Relaxed structures from a DFT study of these cases:
- the reaction Zr* + F* + CH3COOH(g) → Zr(CH3COO)* + HF(g) at a top Zr atom (originally bonded to 6 F) on β-ZrF4(100)
- the reaction Zr(CH3COO)* + 3 F* → Zr vacancy + ZrF3(CH3COO)(g) at a top Zr atom (originally bonded to 6 F) on β-ZrF4(100)
- the reaction Zr* + 4 F* → Zr vacancy + ZrF4(g) at a top Zr atom (originally bonded to 6 F) on β-ZrF4(100)
- the reaction Zr* + 4 F* + CH3COOH(g) → Zr vacancy + ZrF3(CH3COO)(g) + HF(g) at a top Zr atom (originally bonded to 6 F) on β-ZrF4(100)
- the etch reaction ZrF4(s) + CH3COOH(g) → ZrF3(CH3COO)(g) + HF(g) of bulk ZrF4 (C2/c)
- a top Zr atom (originally bonded to 6 F) carrying 1 CH3COO (the surface has 1 F fewer) on β-ZrF4(100)

They can include metastable forms and reference structures, such as a clean host or a free molecule. Learned potentials proposed many of the starting structures, and made any amorphous part.

A slab (C2F127H3O2Zr32), relaxed in r2SCAN+rVV10 with the first 54 atoms held:
166
Lattice="12.5928 0 0 3.1541 12.1914 0 0 0 32.5" pbc="T T F"
F 8.293 0.229 6.013
F 3.203 1.425 6
F 3.574 6.325 6.014
F 11.076 7.521 6
F 10.513 4.226 6.604
F 6.764 6.041 6.618
F 5.794 10.322 6.604
F 14.638 12.137 6.618
F 1.495 4.386 6.896
F 9.369 10.482 6.896
F 5.878 0.895 7.079
F 13.751 6.991 7.079
F 4.005 3.724 7.285
F 11.879 9.819 7.285
Zr 4.113 1.719 7.613
Zr 2.83 5.574 7.57
Zr 11.987 7.815 7.613
Zr 10.704 11.67 7.57
F 10.845 2.102 8.087
F 6.126 8.197 8.088
F 8.74 5.354 8.188
F 4.021 11.45 8.188
F 11.486 5.972 8.32
F 6.767 12.068 8.32
F 4.787 5.819 8.4
F 12.66 11.915 8.4
Zr 11.532 0.152 8.48
Zr 10.416 4.125 8.471
Zr 6.812 6.248 8.48
Zr 5.697 10.221 8.471
F 7.436 0.999 9.049
F 2.662 2.151 9
F 2.717 7.094 9.049
F 10.536 8.247 9.001
F 0.376 1.393 9.327
F 5.309 2.244 9.284
F 8.855 3.015 9.265
F 12.305 3.808 9.312
F 6.688 4.335 9.289
F 8.249 7.488 9.327
F 13.182 8.34 9.285
F 4.135 9.111 9.265
F 7.586 9.904 9.312
F 14.561 10.431 9.289
F 2.225 4.56 9.396
F 10.1 10.656 9.396
F 10.72 0.757 10.428
Zr 7.088 2.545 10.386
Zr 1.327 2.974 10.4
F 10.132 5.055 10.414
F 6.001 6.853 10.428
Zr 2.369 8.641 10.386
Zr 9.201 9.069 10.4
F 5.413 11.15 10.414
F 6.211 0.955 11.442
F 1.833 1.197 11.439
F 9.704 7.279 11.45
F 8.637 1.645 11.509
F 12.274 2.466 11.549
F 3.092 3.343 11.503
F 5.619 3.479 11.547
F 8.026 4.05 11.479
F 13.402 4.651 11.541
F 14.083 7.06 11.453
F 3.923 7.731 11.479
F 10.962 9.428 11.494
F 3.311 10.14 11.465
F 8.667 10.74 11.535
F 7.568 8.551 11.565
F 13.491 9.582 11.551
F 12.212 0.092 12.339
Zr 4.662 11.487 12.338
Zr 10.608 1.464 12.364
F 10.286 3.487 12.388
Zr 9.385 5.389 12.351
F 7.496 6.189 12.38
Zr 5.886 7.564 12.367
F 5.577 9.585 12.374
F 5.104 5.684 12.757
F 11.392 5.682 12.783
F 6.672 11.782 12.761
F 12.959 11.795 12.776
F 2.705 5.194 13.131
F 10.558 11.262 13.119
F 4.617 1.79 13.158
Zr 4.305 3.821 13.17
Zr 13.409 5.995 13.169
F 12.478 7.884 13.165
Zr 12.176 9.91 13.173
Zr 8.678 12.076 13.152
F 1.519 0.674 13.938
F 6.924 1.24 13.97
F 9.328 1.817 14.035
F 11.823 1.863 14.028
F 13.107 4.062 14.016
F 9.382 6.742 13.968
F 2.168 7.36 14.004
F 4.564 7.895 13.957
F 10.53 8.919 14.043
F 8.366 10.141 14.038
F 3.92 10.446 14.018
F 2.688 2.861 14.069
F 6.238 3.633 14.052
F 8.661 4.313 14.082
F 7.086 7.975 14.076
F 14.105 9.759 14.059
F 4.848 0.179 15.088
Zr 0.973 2.317 15.121
Zr 7.799 2.702 15.122
F 4.188 4.63 15.113
F 12.725 6.283 15.13
Zr 8.851 8.403 15.136
Zr 3.11 8.852 15.14
F 12.015 10.667 15.1
F 4.907 9.235 16.099
F 0.212 0.696 16.182
F 8.239 0.911 16.221
F 2.598 1.472 16.225
F 6.06 2.168 16.204
F 8.065 6.759 16.179
F 3.497 7.045 16.189
F 10.489 7.505 16.249
F 13.92 8.363 16.231
F 12.083 3.079 16.304
F 1.857 3.906 16.274
F 9.759 9.965 16.257
F 9.451 3.117 16.394
F 7.278 4.255 16.448
F 7.454 9.136 16.491
F 2.732 10.368 16.492
Zr 4.474 1.091 17.04
Zr 3.337 5.137 17.037
Zr 12.396 7.253 17.061
Zr 11.226 11.209 17.063
F 6.689 11.457 17.162
F 13.278 11.522 17.17
F 4.109 3.194 17.306
F 11.586 5.343 17.315
F 5.361 5.746 17.264
F 14.119 6.103 17.427
F 11.908 9.262 17.41
F 9.34 12.128 17.412
Zr 10.763 3.565 17.95
Zr 7.304 5.74 17.87
Zr 15.196 11.943 17.926
F 10.846 1.492 17.974
Zr 5.977 9.567 17.958
F 9.241 5.182 18.061
F 4.435 10.973 18.228
F 7.079 7.629 18.479
F 4.611 8.376 18.578
F 4.301 1.146 18.916
O 0.655 1.212 18.918
F 3.395 5.104 18.92
F 12.259 7.232 18.94
F 11.312 11.384 18.93
O 12.571 3.337 18.974
C 0.723 2.387 19.382
F 6.896 4.799 19.447
F 6.87 10.108 19.531
F 14.592 11.201 19.546
F 9.909 3.287 19.614
H 2.601 2.068 20.325
C 1.707 2.675 20.457
H 1.942 3.734 20.498
H 1.24 2.38 21.402

A slab (C2F127H3O2Zr32), relaxed in r2SCAN+rVV10 with the first 54 atoms held:
166
Lattice="12.5928 0 0 3.1541 12.1914 0 0 0 32.5" pbc="T T F"
F 8.293 0.229 6.013
F 3.203 1.425 6
F 3.574 6.325 6.014
F 11.076 7.521 6
F 10.513 4.226 6.604
F 6.764 6.041 6.618
F 5.794 10.322 6.604
F 14.638 12.137 6.618
F 1.495 4.386 6.896
F 9.369 10.482 6.896
F 5.878 0.895 7.079
F 13.751 6.991 7.079
F 4.005 3.724 7.285
F 11.879 9.819 7.285
Zr 4.113 1.719 7.613
Zr 2.83 5.574 7.57
Zr 11.987 7.815 7.613
Zr 10.704 11.67 7.57
F 10.845 2.102 8.087
F 6.126 8.197 8.088
F 8.74 5.354 8.188
F 4.021 11.45 8.188
F 11.486 5.972 8.32
F 6.767 12.068 8.32
F 4.787 5.819 8.4
F 12.66 11.915 8.4
Zr 11.532 0.152 8.48
Zr 10.416 4.125 8.471
Zr 6.812 6.248 8.48
Zr 5.697 10.221 8.471
F 7.436 0.999 9.049
F 2.662 2.151 9
F 2.717 7.094 9.049
F 10.536 8.247 9.001
F 0.376 1.393 9.327
F 5.309 2.244 9.284
F 8.855 3.015 9.265
F 12.305 3.808 9.312
F 6.688 4.335 9.289
F 8.249 7.488 9.327
F 13.182 8.34 9.285
F 4.135 9.111 9.265
F 7.586 9.904 9.312
F 14.561 10.431 9.289
F 2.225 4.56 9.396
F 10.1 10.656 9.396
F 10.72 0.757 10.428
Zr 7.088 2.545 10.386
Zr 1.327 2.974 10.4
F 10.132 5.055 10.414
F 6.001 6.853 10.428
Zr 2.369 8.641 10.386
Zr 9.201 9.069 10.4
F 5.413 11.15 10.414
F 6.195 0.958 11.443
F 14.084 7.045 11.436
F 9.712 7.284 11.442
F 1.835 1.195 11.453
F 8.637 1.642 11.491
F 3.098 3.344 11.492
F 8.029 4.054 11.462
F 13.394 4.639 11.546
F 3.92 7.74 11.495
F 10.952 9.438 11.51
F 13.485 9.576 11.539
F 3.307 10.152 11.457
F 8.667 10.747 11.534
F 12.284 2.458 11.569
F 5.622 3.47 11.562
F 7.574 8.549 11.568
Zr 9.383 5.392 12.34
Zr 4.664 11.485 12.341
F 12.212 0.094 12.364
Zr 10.608 1.463 12.367
F 10.29 3.484 12.383
F 7.494 6.191 12.364
Zr 5.889 7.56 12.367
F 5.583 9.58 12.358
F 12.957 11.785 12.742
F 5.088 5.687 12.755
F 11.386 5.676 12.779
F 6.667 11.779 12.795
F 2.691 5.184 13.137
F 12.47 7.88 13.126
F 10.56 11.267 13.143
F 4.602 1.788 13.199
Zr 4.298 3.818 13.175
Zr 13.4 5.992 13.157
Zr 12.179 9.913 13.173
Zr 8.684 12.081 13.158
F 6.917 1.274 13.938
F 1.491 0.649 13.978
F 9.308 1.795 13.985
F 2.633 2.856 14.019
F 8.627 4.346 14.024
F 9.389 6.77 13.955
F 2.184 7.364 13.954
F 4.592 7.896 13.988
F 14.09 9.739 14.027
F 8.376 10.112 14.009
F 3.933 10.408 13.994
F 11.81 1.845 14.094
F 6.23 3.669 14.064
F 13.072 4.061 14.052
F 7.087 7.951 14.08
F 10.576 8.939 14.103
F 4.92 0.138 15.117
Zr 0.976 2.315 15.139
Zr 7.814 2.729 15.11
F 4.165 4.593 15.117
F 12.737 6.314 15.099
Zr 8.85 8.404 15.137
Zr 3.094 8.827 15.116
F 12.054 10.749 15.111
F 9.57 3.195 16.126
F 8.195 0.955 16.197
F 2.672 1.494 16.17
F 6.034 2.2 16.176
F 8.086 6.756 16.212
F 3.494 7.021 16.183
F 13.946 8.331 16.209
F 4.806 9.258 16.208
F 0.318 0.702 16.339
F 1.879 3.894 16.274
F 10.463 7.557 16.266
F 9.725 10.017 16.252
F 15.227 10.493 16.265
F 12.141 3.065 16.437
F 7.346 4.217 16.521
F 7.417 9.14 16.456
Zr 4.499 1.116 17.048
Zr 11.206 11.238 17.035
Zr 3.344 5.136 17.056
Zr 12.379 7.233 17.051
F 6.694 11.468 17.149
F 11.481 5.374 17.181
F 5.394 5.73 17.215
F 13.231 11.865 17.218
F 11.949 9.304 17.29
F 4.118 3.212 17.369
F 14.088 6.072 17.432
F 9.374 12.163 17.474
Zr 10.711 3.509 17.949
Zr 7.316 5.734 17.903
Zr 15.153 11.784 17.888
Zr 6.015 9.605 17.976
F 9.228 5.15 18.216
F 4.454 11.128 18.268
F 11.591 1.555 18.37
F 7.036 7.658 18.449
F 9.182 2.58 18.63
F 4.62 8.554 18.749
O 14.471 9.874 18.68
F 4.286 1.128 18.914
F 3.451 5.23 18.928
F 12.21 7.288 18.927
F 11.363 11.236 18.919
F 11.599 4.03 19.528
F 6.803 4.944 19.527
F 6.947 10.173 19.513
C 14.376 10.369 19.851
O 14.768 11.588 19.977
H 14.123 8.562 20.906
H 12.719 9.619 20.854
C 13.807 9.602 20.973
H 14.073 10.05 21.926

A slab (C2F127H3O2Zr32), relaxed in r2SCAN+rVV10 with the first 54 atoms held:
166
Lattice="12.5928 0 0 3.1541 12.1914 0 0 0 32.5" pbc="T T F"
F 8.293 0.229 6.013
F 3.203 1.425 6
F 3.574 6.325 6.014
F 11.076 7.521 6
F 10.513 4.226 6.604
F 6.764 6.041 6.618
F 5.794 10.322 6.604
F 14.638 12.137 6.618
F 1.495 4.386 6.896
F 9.369 10.482 6.896
F 5.878 0.895 7.079
F 13.751 6.991 7.079
F 4.005 3.724 7.285
F 11.879 9.819 7.285
Zr 4.113 1.719 7.613
Zr 2.83 5.574 7.57
Zr 11.987 7.815 7.613
Zr 10.704 11.67 7.57
F 10.845 2.102 8.087
F 6.126 8.197 8.088
F 8.74 5.354 8.188
F 4.021 11.45 8.188
F 11.486 5.972 8.32
F 6.767 12.068 8.32
F 4.787 5.819 8.4
F 12.66 11.915 8.4
Zr 11.532 0.152 8.48
Zr 10.416 4.125 8.471
Zr 6.812 6.248 8.48
Zr 5.697 10.221 8.471
F 7.436 0.999 9.049
F 2.662 2.151 9
F 2.717 7.094 9.049
F 10.536 8.247 9.001
F 0.376 1.393 9.327
F 5.309 2.244 9.284
F 8.855 3.015 9.265
F 12.305 3.808 9.312
F 6.688 4.335 9.289
F 8.249 7.488 9.327
F 13.182 8.34 9.285
F 4.135 9.111 9.265
F 7.586 9.904 9.312
F 14.561 10.431 9.289
F 2.225 4.56 9.396
F 10.1 10.656 9.396
F 10.72 0.757 10.428
Zr 7.088 2.545 10.386
Zr 1.327 2.974 10.4
F 10.132 5.055 10.414
F 6.001 6.853 10.428
Zr 2.369 8.641 10.386
Zr 9.201 9.069 10.4
F 5.413 11.15 10.414
F 1.834 1.193 11.441
F 14.094 7.043 11.433
F 6.202 0.965 11.466
F 8.636 1.646 11.489
F 3.09 3.344 11.511
F 8.021 4.064 11.456
F 9.701 7.287 11.451
F 3.925 7.745 11.489
F 10.977 9.41 11.469
F 3.309 10.157 11.457
F 8.658 10.74 11.534
F 12.277 2.466 11.554
F 5.615 3.467 11.561
F 13.403 4.641 11.552
F 7.557 8.557 11.558
F 13.505 9.58 11.552
Zr 9.382 5.394 12.346
Zr 4.662 11.49 12.346
F 12.213 0.105 12.369
Zr 10.609 1.468 12.367
F 10.279 3.487 12.38
F 7.494 6.202 12.381
Zr 5.889 7.564 12.373
F 5.572 9.591 12.396
F 12.969 11.782 12.744
F 5.099 5.679 12.758
F 11.389 5.671 12.782
F 6.672 11.781 12.784
F 10.563 11.259 13.037
F 12.47 7.876 13.105
Zr 12.17 9.908 13.138
F 4.622 1.78 13.215
Zr 4.302 3.814 13.185
F 2.699 5.189 13.165
Zr 13.406 5.995 13.158
Zr 8.682 12.071 13.17
F 1.511 0.669 13.951
F 6.92 1.184 14.037
F 9.287 1.788 13.975
F 8.609 4.344 14.014
F 9.392 6.765 13.972
F 2.172 7.392 13.953
F 4.581 7.883 13.975
F 8.404 10.134 14.033
F 3.872 10.425 14.013
F 11.806 1.907 14.06
F 2.662 2.849 14.056
F 6.244 3.617 14.056
F 13.086 4.066 14.061
F 7.098 7.993 14.078
F 10.574 8.929 14.075
F 14.03 9.755 14.121
F 11.935 10.807 15.045
F 4.856 0.122 15.147
Zr 7.818 2.723 15.121
F 4.211 4.59 15.124
F 12.735 6.316 15.095
Zr 3.107 8.826 15.14
Zr 0.973 2.323 15.151
Zr 8.861 8.41 15.157
F 12.733 0.595 16.082
F 9.614 3.239 16.06
F 4.909 9.239 16.108
F 2.592 1.452 16.24
F 6.047 2.165 16.21
F 1.898 3.927 16.24
F 8.049 6.772 16.187
F 3.501 7.009 16.171
F 13.927 8.306 16.237
F 8.284 1.02 16.276
F 10.485 7.545 16.277
F 9.811 9.994 16.259
F 12.213 2.996 16.535
F 7.382 4.211 16.522
F 7.475 9.184 16.501
F 2.727 10.296 16.52
F 13.346 11.683 16.876
Zr 11.33 11.254 16.971
Zr 4.493 1.076 17.069
Zr 3.365 5.121 17.064
Zr 12.388 7.202 17.055
F 11.553 5.321 17.161
F 5.416 5.687 17.24
F 4.092 3.16 17.347
F 6.635 11.467 17.29
F 11.98 9.328 17.381
F 14.111 6.074 17.456
F 9.485 12.112 17.464
Zr 10.616 3.558 17.922
Zr 7.347 5.729 17.919
Zr 15.266 11.96 17.854
Zr 5.968 9.498 17.983
F 10.928 1.504 18.107
F 9.317 5.367 18.158
F 4.289 10.737 18.388
F 7.157 7.646 18.47
F 4.675 8.188 18.523
F 8.915 2.958 18.628
F 0.725 1.012 18.656
F 4.52 1.122 18.941
F 3.46 5.159 18.936
F 12.182 7.253 18.927
O 11.804 11.506 18.986
O 13.994 11.322 19.408
F 11.562 3.85 19.531
F 6.884 4.985 19.579
F 6.778 10.042 19.6
C 12.802 11.567 19.774
H 9.564 0.878 21.205
C 12.557 11.986 21.175
H 11.532 11.786 21.472
H 13.278 11.524 21.846

A slab (C2F127H3O2Zr32), relaxed in r2SCAN+rVV10 with the first 54 atoms held:
166
Lattice="12.5928 0 0 3.1541 12.1914 0 0 0 32.5" pbc="T T F"
F 8.293 0.229 6.013
F 3.203 1.425 6
F 3.574 6.325 6.014
F 11.076 7.521 6
F 10.513 4.226 6.604
F 6.764 6.041 6.618
F 5.794 10.322 6.604
F 14.638 12.137 6.618
F 1.495 4.386 6.896
F 9.369 10.482 6.896
F 5.878 0.895 7.079
F 13.751 6.991 7.079
F 4.005 3.724 7.285
F 11.879 9.819 7.285
Zr 4.113 1.719 7.613
Zr 2.83 5.574 7.57
Zr 11.987 7.815 7.613
Zr 10.704 11.67 7.57
F 10.845 2.102 8.087
F 6.126 8.197 8.088
F 8.74 5.354 8.188
F 4.021 11.45 8.188
F 11.486 5.972 8.32
F 6.767 12.068 8.32
F 4.787 5.819 8.4
F 12.66 11.915 8.4
Zr 11.532 0.152 8.48
Zr 10.416 4.125 8.471
Zr 6.812 6.248 8.48
Zr 5.697 10.221 8.471
F 7.436 0.999 9.049
F 2.662 2.151 9
F 2.717 7.094 9.049
F 10.536 8.247 9.001
F 0.376 1.393 9.327
F 5.309 2.244 9.284
F 8.855 3.015 9.265
F 12.305 3.808 9.312
F 6.688 4.335 9.289
F 8.249 7.488 9.327
F 13.182 8.34 9.285
F 4.135 9.111 9.265
F 7.586 9.904 9.312
F 14.561 10.431 9.289
F 2.225 4.56 9.396
F 10.1 10.656 9.396
F 10.72 0.757 10.428
Zr 7.088 2.545 10.386
Zr 1.327 2.974 10.4
F 10.132 5.055 10.414
F 6.001 6.853 10.428
Zr 2.369 8.641 10.386
Zr 9.201 9.069 10.4
F 5.413 11.15 10.414
F 6.199 0.96 11.445
F 1.832 1.194 11.449
F 14.089 7.047 11.442
F 9.702 7.289 11.45
F 8.638 1.642 11.489
F 3.095 3.346 11.497
F 8.029 4.054 11.457
F 3.922 7.741 11.49
F 10.972 9.427 11.482
F 3.313 10.153 11.462
F 8.657 10.744 11.524
F 12.281 2.459 11.567
F 5.621 3.472 11.561
F 13.402 4.636 11.554
F 7.558 8.557 11.56
F 13.51 9.575 11.562
Zr 9.383 5.389 12.34
Zr 4.66 11.489 12.349
F 12.209 0.098 12.368
Zr 10.608 1.463 12.366
F 10.291 3.485 12.392
F 7.495 6.194 12.36
Zr 5.885 7.562 12.368
F 5.57 9.587 12.393
F 12.966 11.78 12.742
F 5.094 5.684 12.76
F 11.394 5.686 12.766
F 6.663 11.785 12.778
F 2.694 5.193 13.146
F 12.486 7.889 13.138
F 10.558 11.265 13.079
Zr 8.679 12.073 13.147
F 4.604 1.787 13.185
Zr 4.295 3.815 13.178
Zr 13.407 5.999 13.163
Zr 12.175 9.913 13.165
F 1.489 0.663 13.971
F 6.909 1.228 13.977
F 9.291 1.772 13.973
F 2.636 2.858 14.034
F 8.607 4.327 14.008
F 9.389 6.735 13.962
F 2.185 7.382 13.985
F 4.577 7.894 13.984
F 10.541 8.921 14.034
F 8.374 10.13 14.013
F 3.9 10.432 14.035
F 11.797 1.861 14.097
F 6.227 3.639 14.063
F 13.063 4.069 14.062
F 7.089 7.961 14.068
F 14.083 9.767 14.116
F 4.864 0.154 15.098
Zr 7.815 2.711 15.106
F 4.176 4.602 15.116
F 12.747 6.328 15.098
Zr 8.856 8.392 15.123
F 11.975 10.725 15.069
Zr 0.957 2.325 15.152
Zr 3.115 8.835 15.154
F 9.605 3.192 16.063
F 4.928 9.248 16.129
F 8.222 0.97 16.242
F 2.63 1.489 16.19
F 6.037 2.194 16.181
F 8.061 6.752 16.185
F 3.52 7.039 16.211
F 10.476 7.551 16.233
F 9.746 9.995 16.234
F 0.284 0.667 16.295
F 1.886 3.912 16.256
F 13.951 8.347 16.257
F 12.18 3.029 16.515
F 7.389 4.206 16.515
F 7.472 9.138 16.458
F 2.807 10.336 16.593
Zr 4.483 1.103 17.011
Zr 12.376 7.229 17.049
Zr 11.206 11.229 17.031
F 13.257 11.65 17.027
Zr 3.349 5.132 17.06
F 11.505 5.348 17.104
F 6.659 11.448 17.105
F 5.401 5.68 17.227
F 4.111 3.189 17.352
F 14.099 6.08 17.43
F 11.934 9.289 17.356
F 9.335 12.144 17.436
Zr 10.615 3.602 17.913
Zr 7.335 5.714 17.901
Zr 6.041 9.566 17.945
Zr 15.092 11.904 17.927
F 11.005 1.522 18.163
F 9.309 5.392 18.181
F 7.003 7.622 18.426
F 8.93 2.975 18.607
F 4.596 8.517 18.632
O 4.609 11.155 18.627
F 4.201 1.084 18.883
F 3.445 5.18 18.932
F 12.151 7.191 18.912
F 11.383 11.391 18.893
F 14.486 10.805 19.337
O 0.585 0.798 19.356
F 7.161 10.051 19.404
F 11.638 3.891 19.47
C 4.592 12.082 19.543
F 6.862 4.966 19.555
H 6.451 11.803 20.529
C 5.413 12.019 20.763
H 2.16 0.758 21.314
H 5.033 11.188 21.366
